{"formula": "AlSbSe3", "sg": "Cmc21", "xc": "r2SCAN+rVV10", "density [g/cm³]": 4.65, "signed distance to the hull of all other phases (positive above) [meV atom⁻¹]": 32, "cohesive energy (E_coh) [eV atom⁻¹]": 3.54}
{"formula": "Li5AuTa2Te8", "sg": "P-42m", "xc": "r²SCAN", "density [g/cm³]": 4.75, "signed distance to the hull of all other phases (positive above) [meV atom⁻¹]": 29, "cohesive energy (E_coh) [eV atom⁻¹]": 3.55}
{"formula": "monoclinic La-Rh-Pd-Sn compound LaRhPdSn2", "sg": "P21/m, No. 11", "xc": "r²SCAN", "density [g/cm³]": 8.70, "signed distance to the hull of all other phases (positive above) [meV atom⁻¹]": -9, "cohesive energy (E_coh) [eV atom⁻¹]": 4.84, "density of states at the Fermi level [per eV per atom]": 0.56}
{"formula": "tetragonal zinc indium tin phosphide (ZnIn2SnP4)", "sg": "I-42m, No. 121", "xc": "r²SCAN", "density [g/cm³]": 4.62, "signed distance to the hull of all other phases (positive above) [meV atom⁻¹]": 7, "cohesive energy (E_coh) [eV atom⁻¹]": 3.20}
{"formula": "trigonal Ca2InO(OH)3", "sg": "P3m1, No. 156", "xc": "r²SCAN", "density [g/cm³]": 3.12, "cohesive energy (E_coh) [eV atom⁻¹]": 4.41, "density of states at the Fermi level [per eV per atom]": 0.036}
{"formula": "rhombohedral magnesium vanadium oxide (MgVO2)", "sg": "R-3m, No. 166", "xc": "r2SCAN+U", "density [g/cm³]": 4.61, "signed distance to the hull of all other phases (positive above) [meV atom⁻¹]": 4}
{"formula": "Zn2W3O8", "sg": "R3m", "xc": "r2SCAN+U", "density [g/cm³]": 8.98}
{"formula": "tetragonal Mg-Ta-W-Au compound Mg4Ta3W2Au5", "sg": "P4/mmm, No. 123", "xc": "r²SCAN", "density [g/cm³]": 13.57, "signed distance to the hull of all other phases (positive above) [meV atom⁻¹]": 42, "cohesive energy (E_coh) [eV atom⁻¹]": 4.92, "density of states at the Fermi level [per eV per atom]": 0.44}
{"formula": "orthorhombic magnesium tantalum nitride (Mg2TaN3)", "sg": "Cmc21, No. 36", "xc": "GGA-PBEsol", "density [g/cm³]": 5.73, "signed distance to the hull of all other phases (positive above) [meV atom⁻¹]": 91}
{"formula": "rhombohedral thallium terbium selenide (TlTbSe2)", "sg": "R-3m, No. 166", "xc": "r2SCAN+rVV10", "density [g/cm³]": 7.56, "signed distance to the hull of all other phases (positive above) [meV atom⁻¹]": -50, "observed": "TlTbSe2 (monoclinic): density = 7.22 g/cm³ (X-ray)"}
{"formula": "orthorhombic barium indium uranium sulfide (Ba2InUS6)", "sg": "Pmn21, No. 31", "xc": "r²SCAN", "density [g/cm³]": 5.26, "signed distance to the hull of all other phases (positive above) [meV atom⁻¹]": 21, "cohesive energy (E_coh) [eV atom⁻¹]": 4.75}
{"formula": "cubic scandium aluminum boride (Sc3AlB)", "sg": "Pm-3m, No. 221", "xc": "r²SCAN", "density [g/cm³]": 2.86, "signed distance to the hull of all other phases (positive above) [meV atom⁻¹]": 161, "cohesive energy (E_coh) [eV atom⁻¹]": 4.71, "density of states at the Fermi level [per eV per atom]": 0.98}
{"formula": "hexagonal LuS (lutetium monosulfide)", "sg": "P-6m2, No. 187", "xc": "r²SCAN", "density [g/cm³]": 8.48, "signed distance to the hull of all other phases (positive above) [meV atom⁻¹]": 72, "cohesive energy (E_coh) [eV atom⁻¹]": 5.61, "density of states at the Fermi level [per eV per atom]": 0.25}
{"formula": "hexagonal protactinium copper germanide (PaCuGe)", "sg": "P63/mmc, No. 194", "xc": "r²SCAN", "density [g/cm³]": 10.74, "signed distance to the hull of all other phases (positive above) [meV atom⁻¹]": -27, "cohesive energy (E_coh) [eV atom⁻¹]": 5.13, "density of states at the Fermi level [per eV per atom]": 0.50}
{"formula": "NaNbO3", "sg": "Pc", "xc": "r²SCAN", "density [g/cm³]": 4.57, "signed distance to the hull of all other phases (positive above) [meV atom⁻¹]": -50, "cohesive energy (E_coh) [eV atom⁻¹]": 5.95, "observed": "NaNbO3 (orthorhombic, Pbcm): density = 4.55 g/cm³"}
{"formula": "rhombohedral chromium vanadium oxide (Cr3VO6)", "sg": "R32, No. 155", "xc": "r2SCAN+U+rVV10", "density [g/cm³]": 5.16, "signed distance to the hull of all other phases (positive above) [meV atom⁻¹]": 6}